DFT results

crystal	case	functional	remark	result
bare TiN(100) surface	C atom (bonded to H and 2 N) of intact adsorbed imidazole, coverage 0.86 per nm²	r²SCAN ΔSCF on r²SCAN+rVV10 geometries	not checked against measurements	initial-state part of the C 1s shift (relative to C bonded to H and 2 N in gaseous imidazole, after adding the adsorbate-free surface's work function) 1.19 eV
Ru(0001), with a quarter layer of O in hcp hollows (2×2)	C atom (in CH3Al; bonded to 3 H and Al) of reacted AlHMe2 (split into CH4Al (on O and Ru) and CH3 (on Ru)), coverage 0.99 per nm²	r²SCAN ΔSCF on r²SCAN+rVV10 geometries	not checked against measurements; other products may be lower	initial-state part of the C 1s shift (relative to C bonded to 3 H and Al in gaseous AlHMe2, after adding the adsorbate-free surface's work function) 1.04 eV